Calculated properties

monoclinic Cu2 Ga2 Mg1 S5 (space group Cm, #8) by DFT (PBEsol) → calculated band gap 0.5 eV
triclinic Al1 C1 Cl4 Cu1 O1 (space group P-1, #2) by ωB97X (remark: doubtful: the cell may not be fully relaxed) → calculated band gap 10.8 eV
orthorhombic Mg1 O5 Ti1 Zr1 (space group Cmc2_1, #36) by DD-r2SCANH → calculated band gap 6.1 eV
monoclinic Br1 I1 Sn1 (space group C2/m, #12) by HSE06 hybrid DFT → calculated band gap 2.6 eV
Pt5Ga (space group C2/m) by HSE06 hybrid DFT → calculated band gap 0.0 eV
orthorhombic cadmium metavanadate (CdV2O6) (space group Amm2, #38), keeping the ZnV2O6 lattice by DFT (PBEsol) → calculated band gap 1.6 eV
tetragonal Hg1 Pd1 Ti4 (space group P4/mmm, #123), keeping the Zr4PdHg lattice by DFT (PBEsol) → calculated band gap 0.0 eV
rhombohedral Al2 As2 In3 P3 (space group R3m, #160), pressure: 1.5 GPa by HSE06 hybrid DFT → calculated band gap 1.6 eV